Relaxed structures from a DFT study of these cases:
- an O vacancy with added F near the interface of amorphous ZrO2 on amorphous Al2O3
- an O vacancy near the interface of amorphous ZrO2 on amorphous Al2O3

They can include metastable forms and reference structures, such as a clean host or a free molecule. Learned potentials proposed many of the starting structures, and made any amorphous part.

A periodic cell (Al52FO157Zr40, charge +2, net moment 1 μB), relaxed in r2SCAN:
250
Lattice="11 0 0 0 11 0 0 0 23.5601" pbc="T T T"
O 0.713 4.51 0.128
Zr 0.023 6.548 0.185
Zr 1.093 9.462 0.339
Zr 4.612 2.228 0.422
O 2.3 0.133 0.534
O 9.595 3.085 0.511
O 3.84 5.362 0.496
O 6.989 7.175 0.555
Zr 8.102 1.784 0.79
O 9.946 8.223 1.006
Zr 7.954 8.87 0.998
Zr 4.427 9.983 1.053
O 4.317 7.733 1.44
O 8.532 10.912 1.392
O 1.402 7.61 1.472
O 0.839 1.928 1.633
O 7.438 4.933 1.598
O 6.251 9.778 1.756
Zr 5.384 5.747 1.913
O 4.308 1.024 1.996
O 4.993 3.629 2.038
O 10.184 5.786 2.107
Zr 10.995 3.781 2.152
O 0.616 9.927 2.309
O 6.938 1.593 2.581
Zr 2.028 0.588 2.743
O 3.223 9.814 2.717
Zr 10.639 8.128 2.97
O 1.624 4.286 3.073
O 8.473 8.926 3.082
Zr 2.946 7.866 3.269
Zr 8.345 5.332 3.376
O 3.922 6.094 3.381
O 6.657 6.66 3.407
Zr 7.447 10.755 3.387
Zr 5.178 2.337 3.593
O 9.524 3.582 3.603
O 1.196 7.057 4.014
O 3.252 1.622 4.091
O 9.059 0.731 4.208
O 6.985 3.921 4.227
O 9.421 6.975 4.364
O 6.067 9.574 4.441
O 0.966 0.758 4.481
Zr 2.694 4.896 4.603
O 4.444 3.866 4.731
Zr 7.49 7.93 4.862
O 10.921 9.024 4.89
Zr 8.376 2.505 5.041
O 6.495 1.48 5.21
O 3.442 8.303 5.21
Zr 10.394 10.845 5.533
O 1.792 3.392 5.719
O 7.589 5.982 5.732
O 8.486 9.656 5.667
Zr 0.039 7.155 5.899
Zr 2.346 1.417 5.951
Zr 5.9 4.734 5.975
Zr 4.81 9.464 6.093
O 4.178 0.425 6.224
O 1.685 5.879 6.176
O 10.019 1.944 6.335
O 10.259 5.247 6.361
O 4.247 5.898 6.45
O 6.515 8.299 6.645
O 7.748 3.487 6.745
O 1.335 10.873 6.793
O 4.912 3.285 7.207
Zr 0.772 4.197 7.311
Zr 5.8 1.418 7.374
O 1.114 8.111 7.369
Zr 2.962 6.944 7.543
Zr 8.525 5.288 7.568
Zr 7.855 9.648 7.587
O 9.948 10.429 7.591
O 7.821 0.786 7.739
O 9.336 7.396 7.73
O 5.85 10.348 7.867
O 1.522 2.348 7.978
O 6.455 5.354 8.004
O 3.743 8.792 7.964
Zr 9.556 1.662 8.316
Zr 0.761 9.887 8.415
O 10.022 3.804 8.484
O 1.541 5.639 8.648
O 3.98 1.004 8.793
Zr 5.179 4.231 9.029
O 6.19 2.412 9.174
O 3.941 6.321 9.48
Zr 4.353 10.083 9.473
O 10.916 0.701 9.582
O 8.608 5.654 9.629
O 8.466 9.255 9.569
Zr 2.329 1.79 9.745
O 3.292 3.698 9.751
Zr 9.544 7.478 9.813
O 2.179 10.483 9.821
O 0.327 8.529 10.042
O 5.856 8.492 10.236
O 8.996 2.297 10.266
Zr 2.205 5.314 10.529
O 5.953 10.975 10.548
O 0.878 3.777 10.613
Zr 9.667 4.199 10.738
O 5.892 4.003 10.984
Zr 5.799 1.886 11.116
O 10.55 6.136 11.239
Zr 4.553 7.336 11.201
Zr 7.345 9.686 11.217
O 3.683 9.209 11.302
O 3.856 1.617 11.413
Zr 10.211 1.046 11.538
O 2.385 7.125 11.644
Zr 1.576 9.125 11.61
O 1.393 1.516 11.707
O 8.715 7.943 11.832
F 3.936 5.33 11.886
O 8.185 0.433 11.968
O 6.213 6.569 12.229
O 8.305 4.577 12.315
Al 6.543 4.83 12.329
O 10.938 10.23 12.252
O 10.38 2.951 12.421
Al 1.11 3.283 12.362
Al 10.087 7.059 12.706
Al 2.835 1.216 12.852
O 6.461 2.134 13.034
O 1.451 5.002 13.023
O 6.832 9.14 13.139
Al 7.399 7.432 13.217
O 0.597 7.768 13.259
O 2.097 10.476 13.374
Al 2.045 6.715 13.517
Al 8.074 1.329 13.615
O 2.353 2.814 13.589
O 4.277 0.543 13.761
O 9.821 0.817 13.82
O 8.841 6.539 13.922
O 3.387 8.075 14.006
O 6.536 4.616 14.103
Al 0.296 10.716 14.07
Al 8.359 4.563 14.209
Al 5.592 1.453 14.427
Al 3.533 9.98 14.415
O 8.617 2.834 14.51
O 4.35 5.655 14.662
O 6.986 0.39 14.764
Al 1.744 4.132 14.787
O 6.573 7.37 14.921
Al 6.748 9.607 14.876
Al 10.264 2.198 15.039
O 0.855 1.224 15.063
Al 4.706 7.465 15.117
O 2.177 5.902 15.24
O 10.932 3.966 15.277
Al 5.4 4.433 15.424
O 5.033 9.412 15.383
O 10.771 9.681 15.396
O 5.213 2.66 15.673
O 8.198 9.126 15.771
O 3.065 10.838 15.931
O 8.436 5.179 15.961
Al 8.224 7.24 15.965
Al 2.179 1.371 16.207
O 2.438 3.225 16.173
O 9.659 1.252 16.449
O 10.004 7.066 16.358
Al 9.288 10.419 16.507
Al 10.306 5.21 16.565
Al 0.035 8.468 16.684
O 4.19 7.222 16.8
Al 2.385 6.312 17.035
O 5.845 4.867 17.09
Al 4.262 10.275 17.197
O 1.611 7.945 17.348
Al 5.534 2.292 17.455
Al 7.653 4.694 17.526
O 0.791 5.507 17.485
O 7.252 2.848 17.565
O 7.361 7.058 17.578
O 7.995 0.007 17.726
O 5.352 0.6 17.655
Al 8.551 1.674 17.72
O 10.304 9.695 17.802
O 2.479 1.548 17.916
Al 5.598 7.511 17.885
Al 2.526 3.39 17.979
O 5.479 9.227 18.045
O 9.606 4.399 18.07
O 3.2 5.146 18.139
O 2.919 10.077 18.397
O 4.409 3.108 18.609
Al 4.905 4.919 18.676
Al 6.735 10.308 18.733
Al 2.079 8.667 18.902
O 1.124 3.544 19.105
Al 0.14 5.063 19.181
O 9.151 2.044 19.308
O 7.619 5.113 19.266
O 5.319 6.557 19.307
Al 2.62 0.522 19.448
Al 7.996 6.998 19.387
Al 10.636 10.379 19.405
O 7.574 8.891 19.545
O 9.726 6.882 19.613
O 0.795 0.646 19.709
Al 8.801 3.822 19.772
O 0.635 8.999 19.858
O 6.643 0.42 20.226
O 1.088 6.234 20.197
O 3.015 7.914 20.167
Al 0.907 2.322 20.371
O 2.671 2.014 20.471
O 5.292 4.424 20.458
Al 3.912 3.208 20.616
Al 10.968 7.555 20.611
O 9.393 10.763 20.564
Al 8.216 1.249 20.675
O 10.24 4.225 20.726
O 3.689 10.651 20.75
O 7.781 3.003 21.002
Al 2.662 6.308 21.015
Al 5.766 6.084 21.117
O 7.266 7.026 21.104
Al 7.212 8.77 21.266
Al 5.236 0.288 21.429
O 2.927 4.534 21.362
Al 3.932 8.906 21.352
O 5.016 2.216 21.607
O 5.623 9.386 21.645
Al 6.349 3.451 21.824
O 4.363 6.943 21.884
O 0.397 2.399 22.093
O 0.072 8.058 22.32
Al 9.464 10.617 22.318
O 8.401 1.006 22.469
Al 10.319 3.853 22.545
O 6.439 5.073 22.515
O 8.322 9.284 22.551
O 2.004 6.395 22.742
O 9.396 5.5 22.943
O 3.124 8.887 23.047
Al 2.484 4.545 23.135
O 0.013 10.939 23.053
O 5.071 0.334 23.223
O 2.737 2.767 23.438
Al 1.242 1.522 23.46
O 6.543 2.719 23.5
Al 7.733 5.676 23.531
Al 3.506 7.088 23.517

A periodic cell (Al52FO157Zr40, charge +3), relaxed in r2SCAN:
250
Lattice="11 0 0 0 11 0 0 0 23.5601" pbc="T T T"
O 0.741 4.5 0.147
Zr 0.047 6.538 0.206
Zr 1.105 9.452 0.338
Zr 4.62 2.203 0.409
O 2.311 0.123 0.518
O 9.603 3.081 0.525
O 3.876 5.337 0.485
O 7.014 7.182 0.526
Zr 8.11 1.781 0.79
O 9.956 8.206 1.009
Zr 7.975 8.869 1
Zr 4.448 9.97 1.07
O 8.564 10.904 1.367
O 1.411 7.61 1.482
O 4.339 7.698 1.464
O 0.866 1.932 1.622
O 7.438 4.93 1.587
O 6.278 9.787 1.763
Zr 5.38 5.713 1.942
O 4.325 0.991 1.978
O 5 3.595 2.036
O 10.214 5.771 2.108
Zr 0.03 3.775 2.184
O 0.609 9.937 2.298
O 6.948 1.564 2.558
Zr 2.04 0.571 2.711
O 3.216 9.783 2.708
Zr 10.652 8.132 2.981
O 8.491 8.919 3.078
O 1.59 4.211 3.255
Zr 2.96 7.832 3.294
Zr 8.361 5.324 3.363
O 3.908 6.033 3.403
O 6.665 6.654 3.405
Zr 7.498 10.751 3.439
Zr 5.222 2.301 3.576
O 9.539 3.587 3.593
O 1.193 7.096 4.027
O 9.13 0.773 4.139
O 3.274 1.606 4.051
O 7.01 3.921 4.213
O 9.422 6.96 4.362
O 6.071 9.531 4.413
O 1.011 0.744 4.465
O 4.5 3.804 4.743
Zr 2.76 4.841 4.714
Zr 7.502 7.921 4.852
O 10.881 9.018 4.908
Zr 8.42 2.514 5.043
O 6.58 1.426 5.171
O 3.476 8.274 5.221
Zr 10.418 10.875 5.501
O 8.437 9.754 5.588
O 7.585 5.99 5.746
Zr 2.44 1.347 5.898
Zr 0.018 7.132 5.923
O 1.997 3.334 5.997
Zr 5.926 4.715 5.98
Zr 4.85 9.444 6.098
O 4.266 0.413 6.157
O 1.662 5.858 6.184
O 10.017 1.947 6.316
O 10.252 5.196 6.354
O 4.214 5.846 6.426
O 6.564 8.319 6.65
O 7.703 3.49 6.731
O 1.378 10.889 6.801
O 4.948 3.265 7.211
O 1.14 8.114 7.346
Zr 5.882 1.435 7.362
Zr 0.732 4.201 7.384
Zr 2.955 6.948 7.531
O 9.976 10.393 7.516
Zr 8.511 5.29 7.591
Zr 7.887 9.715 7.564
O 9.402 7.354 7.707
O 7.893 0.821 7.774
O 3.768 8.796 7.945
O 5.877 10.379 7.862
O 6.437 5.349 8.023
O 1.073 2.292 8.229
Zr 9.696 1.672 8.358
Zr 0.758 9.878 8.409
O 9.94 3.866 8.506
O 3.915 1.023 8.694
O 1.47 5.686 8.665
Zr 5.176 4.199 9.039
O 6.186 2.384 9.193
Zr 4.325 10.107 9.447
O 3.893 6.354 9.459
O 8.442 9.227 9.534
O 3.228 3.725 9.633
O 10.711 0.442 9.674
Zr 2.348 1.827 9.734
O 8.583 5.69 9.658
Zr 9.548 7.482 9.807
O 2.163 10.515 9.804
O 0.354 8.501 10.031
O 5.843 8.491 10.232
O 9.053 2.318 10.274
Zr 2.16 5.363 10.533
O 5.914 10.968 10.521
O 0.845 3.837 10.655
Zr 9.658 4.228 10.768
O 5.911 3.982 10.995
Zr 5.869 1.864 11.152
Zr 4.537 7.335 11.182
Zr 7.313 9.675 11.187
O 10.541 6.162 11.268
O 3.66 9.209 11.264
O 3.894 1.653 11.396
Zr 10.164 1.026 11.568
Zr 1.561 9.124 11.605
O 1.397 1.532 11.657
O 2.385 7.129 11.684
F 3.919 5.292 11.798
O 8.691 7.961 11.826
O 8.099 0.482 11.955
O 6.187 6.566 12.233
O 8.308 4.603 12.341
Al 6.532 4.831 12.347
O 10.92 10.218 12.273
Al 1.095 3.281 12.368
O 10.376 2.941 12.472
Al 10.059 7.103 12.72
Al 2.844 1.218 12.815
O 1.469 4.998 13.048
O 6.441 2.159 13.086
O 6.8 9.158 13.122
Al 7.366 7.451 13.21
O 0.58 7.796 13.258
O 2.091 10.49 13.359
Al 8.036 1.318 13.643
O 2.321 2.793 13.601
Al 2.02 6.742 13.569
O 4.267 0.544 13.751
O 9.779 0.782 13.833
O 8.817 6.603 13.956
O 3.361 8.099 14.034
O 6.554 4.609 14.116
Al 0.288 10.701 14.058
Al 8.352 4.547 14.222
Al 3.518 9.984 14.417
Al 5.566 1.45 14.453
O 8.601 2.821 14.526
O 4.322 5.656 14.686
O 6.957 0.379 14.785
Al 1.72 4.186 14.789
O 6.55 7.419 14.923
Al 6.722 9.584 14.88
O 0.839 1.229 15.04
Al 10.248 2.2 15.016
Al 4.671 7.396 15.099
O 10.912 3.964 15.293
O 1.977 5.974 15.274
Al 5.362 4.459 15.393
O 5.008 9.445 15.422
O 10.787 9.683 15.405
O 5.189 2.67 15.686
O 8.206 9.133 15.757
Al 8.236 7.246 15.928
O 3.048 10.863 15.929
O 8.447 5.176 15.965
Al 2.171 1.401 16.18
O 2.413 3.255 16.163
O 9.675 1.254 16.447
O 10.013 7.061 16.374
Al 9.287 10.421 16.496
Al 10.301 5.204 16.565
Al 0.037 8.469 16.691
O 4.167 7.238 16.806
Al 2.381 6.334 17.016
O 5.836 4.871 17.081
Al 4.285 10.263 17.155
O 1.599 7.947 17.38
Al 5.532 2.297 17.45
Al 7.628 4.695 17.507
O 0.768 5.529 17.537
O 7.254 2.851 17.58
O 7.373 7.062 17.564
O 8 0.018 17.714
O 5.355 0.599 17.661
Al 8.564 1.681 17.713
O 10.294 9.692 17.801
O 2.453 1.568 17.896
Al 5.603 7.509 17.862
Al 2.525 3.405 17.962
O 9.605 4.391 18.087
O 3.183 5.157 18.118
O 5.487 9.222 18.055
O 2.939 10.084 18.389
O 4.39 3.114 18.601
Al 4.887 4.927 18.654
Al 6.727 10.331 18.709
Al 2.088 8.68 18.914
O 1.122 3.583 19.097
Al 0.102 5.119 19.235
O 9.182 2.031 19.304
O 7.643 5.127 19.252
O 5.319 6.556 19.288
Al 2.599 0.543 19.412
Al 8.029 7.012 19.355
Al 10.627 10.383 19.398
O 7.624 8.915 19.52
O 9.764 6.845 19.621
O 0.78 0.66 19.688
Al 8.803 3.804 19.761
O 0.637 9.012 19.862
O 6.65 0.424 20.211
O 1.098 6.242 20.241
O 3.018 7.926 20.179
O 2.641 2.046 20.436
Al 0.851 2.337 20.357
O 5.302 4.426 20.435
Al 3.916 3.218 20.596
Al 10.988 7.571 20.636
O 9.393 10.755 20.569
Al 8.222 1.244 20.666
O 10.244 4.199 20.731
O 3.663 10.683 20.741
O 7.763 2.99 20.96
Al 2.681 6.315 21.033
Al 5.783 6.087 21.092
O 7.272 7.052 21.052
Al 7.233 8.794 21.244
Al 5.242 0.297 21.406
O 2.942 4.538 21.354
Al 3.934 8.908 21.359
O 5.007 2.213 21.586
O 5.626 9.4 21.566
Al 6.351 3.449 21.809
O 4.385 6.939 21.878
O 0.398 2.398 22.093
O 0.102 8.066 22.338
Al 9.469 10.627 22.331
O 8.411 1.021 22.459
O 6.488 5.079 22.468
O 8.325 9.29 22.544
Al 10.331 3.849 22.571
O 2.034 6.39 22.763
O 9.419 5.496 22.944
O 0.028 10.938 23.048
Al 2.505 4.534 23.131
O 3.164 8.877 23.057
O 5.077 0.307 23.199
Al 1.246 1.511 23.449
O 2.753 2.753 23.417
O 6.543 2.717 23.481
Al 7.75 5.673 23.529
Al 3.547 7.073 23.523

A periodic cell (Al52FO157Zr40, charge +3), relaxed in r2SCAN:
250
Lattice="11 0 0 0 11 0 0 0 23.5601" pbc="T T T"
O 0.722 4.51 0.132
Zr 0.032 6.548 0.202
Zr 4.61 2.229 0.426
Zr 1.093 9.467 0.35
O 2.301 0.134 0.535
O 9.594 3.088 0.521
O 3.867 5.358 0.485
O 6.995 7.175 0.539
Zr 8.096 1.791 0.794
O 9.941 8.218 1.013
Zr 7.956 8.868 1.006
Zr 4.423 9.991 1.063
O 4.324 7.735 1.448
O 8.536 10.914 1.377
O 1.397 7.619 1.483
O 0.847 1.934 1.636
O 7.436 4.929 1.597
O 6.255 9.791 1.759
Zr 5.384 5.739 1.928
O 4.308 1.022 1.994
O 4.99 3.622 2.039
O 10.188 5.783 2.107
Zr 0.005 3.782 2.168
O 0.605 9.937 2.314
O 6.936 1.591 2.573
O 3.212 9.813 2.715
Zr 2.024 0.59 2.75
Zr 10.641 8.131 2.981
O 1.63 4.291 3.088
O 8.473 8.934 3.084
Zr 2.948 7.864 3.277
Zr 8.349 5.331 3.38
O 3.925 6.089 3.385
O 6.665 6.667 3.399
Zr 7.453 10.761 3.407
Zr 5.183 2.33 3.598
O 9.528 3.588 3.611
O 1.196 7.068 4.023
O 3.264 1.603 4.103
O 9.072 0.745 4.192
O 6.984 3.921 4.227
O 9.418 6.975 4.364
O 6.063 9.568 4.436
O 0.965 0.77 4.483
Zr 2.702 4.9 4.624
O 4.446 3.857 4.734
Zr 7.491 7.928 4.86
O 10.906 9.023 4.901
Zr 8.381 2.509 5.043
O 6.506 1.462 5.198
O 3.447 8.306 5.207
Zr 10.393 10.854 5.532
O 8.469 9.682 5.65
O 1.802 3.392 5.73
O 7.587 5.979 5.729
Zr 0.029 7.152 5.919
Zr 2.344 1.416 5.961
Zr 5.896 4.734 5.981
Zr 4.812 9.46 6.1
O 4.179 0.428 6.237
O 1.676 5.879 6.186
O 10.015 1.94 6.337
O 10.256 5.234 6.357
O 4.234 5.893 6.438
O 6.521 8.299 6.642
O 7.739 3.482 6.747
O 1.332 10.87 6.788
O 4.916 3.287 7.215
Zr 0.77 4.195 7.318
Zr 5.807 1.423 7.383
O 1.123 8.112 7.373
Zr 8.525 5.281 7.567
Zr 2.959 6.94 7.552
Zr 7.855 9.657 7.585
O 9.945 10.425 7.586
O 7.823 0.789 7.749
O 9.357 7.384 7.718
O 5.854 10.349 7.866
O 1.512 2.338 7.984
O 6.453 5.357 8.004
O 3.753 8.787 7.959
Zr 9.559 1.661 8.322
Zr 0.761 9.888 8.415
O 10.021 3.799 8.485
O 1.535 5.636 8.656
O 3.994 1.008 8.79
Zr 5.185 4.231 9.041
O 6.196 2.412 9.178
O 3.936 6.321 9.481
Zr 4.356 10.072 9.475
O 10.905 0.685 9.586
O 8.616 5.651 9.627
O 8.461 9.239 9.56
Zr 2.335 1.791 9.747
O 3.293 3.695 9.745
Zr 9.551 7.473 9.808
O 2.188 10.488 9.808
O 0.333 8.522 10.038
O 5.847 8.487 10.238
O 8.999 2.298 10.272
Zr 2.205 5.311 10.537
O 5.952 10.971 10.545
O 0.878 3.769 10.62
Zr 9.673 4.199 10.743
O 5.915 3.996 10.99
Zr 5.809 1.881 11.121
O 10.556 6.133 11.248
Zr 4.551 7.325 11.21
Zr 7.34 9.674 11.214
O 3.676 9.201 11.298
O 3.861 1.623 11.418
Zr 10.206 1.037 11.537
Zr 1.575 9.107 11.611
O 1.398 1.506 11.705
O 2.39 7.113 11.662
O 8.71 7.936 11.828
F 3.944 5.311 11.863
O 8.188 0.421 11.965
O 6.214 6.563 12.236
O 10.938 10.222 12.246
O 8.328 4.592 12.323
Al 6.557 4.828 12.338
O 10.382 2.937 12.436
Al 1.109 3.262 12.364
Al 10.079 7.066 12.707
Al 2.839 1.198 12.849
O 6.465 2.112 13.038
O 1.476 4.981 13.025
O 6.821 9.139 13.136
Al 7.394 7.434 13.219
O 0.594 7.778 13.246
O 2.097 10.465 13.376
Al 8.07 1.303 13.618
O 2.329 2.788 13.614
Al 2.037 6.723 13.553
O 4.275 0.533 13.767
O 9.82 0.794 13.827
O 8.842 6.566 13.947
O 3.385 8.076 14.021
O 6.572 4.583 14.102
Al 0.298 10.697 14.052
Al 8.372 4.542 14.212
Al 5.594 1.439 14.433
Al 3.534 9.965 14.425
O 8.618 2.812 14.511
O 4.341 5.641 14.692
O 6.986 0.372 14.774
Al 1.731 4.173 14.791
O 6.573 7.391 14.928
Al 6.737 9.582 14.885
Al 10.261 2.189 15.027
O 0.857 1.219 15.052
Al 4.691 7.378 15.097
O 10.92 3.955 15.29
O 1.983 5.961 15.261
Al 5.384 4.445 15.387
O 5.026 9.428 15.421
O 10.786 9.676 15.397
O 5.213 2.655 15.672
O 8.21 9.123 15.769
Al 8.235 7.238 15.945
O 3.057 10.845 15.936
O 8.451 5.166 15.966
Al 2.188 1.389 16.189
O 2.425 3.246 16.167
O 10.013 7.056 16.377
O 9.679 1.248 16.451
Al 9.29 10.416 16.499
Al 10.303 5.197 16.563
Al 0.039 8.464 16.686
O 4.172 7.232 16.801
Al 2.385 6.327 17.007
O 5.845 4.859 17.079
Al 4.286 10.259 17.166
Al 5.537 2.292 17.445
O 1.603 7.942 17.372
Al 7.634 4.684 17.509
O 0.772 5.525 17.532
O 7.26 2.843 17.581
O 7.37 7.062 17.573
O 8.005 0.012 17.721
O 5.362 0.594 17.663
Al 8.569 1.675 17.719
O 10.303 9.691 17.799
O 2.463 1.562 17.903
Al 5.6 7.508 17.866
Al 2.533 3.4 17.965
O 9.608 4.386 18.087
O 3.187 5.154 18.115
O 5.484 9.219 18.065
O 2.936 10.082 18.396
O 4.397 3.11 18.598
Al 4.892 4.923 18.651
Al 6.724 10.334 18.714
Al 2.082 8.675 18.91
O 1.125 3.579 19.095
Al 0.106 5.115 19.23
O 9.181 2.03 19.311
O 7.641 5.122 19.252
O 5.315 6.553 19.288
Al 2.597 0.543 19.419
Al 8.021 7.009 19.362
Al 10.625 10.382 19.402
O 7.617 8.917 19.528
O 9.755 6.846 19.622
O 0.778 0.661 19.691
Al 8.804 3.804 19.763
O 0.633 9.01 19.862
O 6.646 0.428 20.217
O 1.094 6.245 20.236
O 3.015 7.929 20.177
O 2.638 2.051 20.439
Al 0.846 2.338 20.362
O 5.297 4.428 20.437
Al 3.91 3.225 20.605
Al 10.98 7.571 20.635
O 9.391 10.755 20.575
Al 8.219 1.246 20.673
O 10.248 4.199 20.728
O 3.661 10.692 20.744
O 7.765 2.994 20.969
Al 2.675 6.321 21.033
Al 5.772 6.09 21.096
O 7.261 7.054 21.057
Al 7.221 8.797 21.249
Al 5.237 0.308 21.416
O 2.937 4.546 21.362
Al 3.926 8.918 21.358
O 5.003 2.22 21.588
O 5.617 9.409 21.58
Al 6.347 3.453 21.81
O 4.377 6.95 21.879
O 0.392 2.396 22.098
O 0.08 8.069 22.337
Al 9.459 10.625 22.337
O 8.402 1.02 22.465
O 6.477 5.083 22.475
Al 10.325 3.854 22.565
O 8.311 9.292 22.552
O 2.021 6.403 22.761
O 9.407 5.501 22.939
O 3.142 8.894 23.049
Al 2.494 4.548 23.14
O 0.013 10.943 23.06
O 5.064 0.329 23.209
O 2.74 2.767 23.428
Al 1.24 1.522 23.464
O 6.536 2.726 23.484
Al 7.743 5.669 23.537
Al 3.532 7.091 23.519
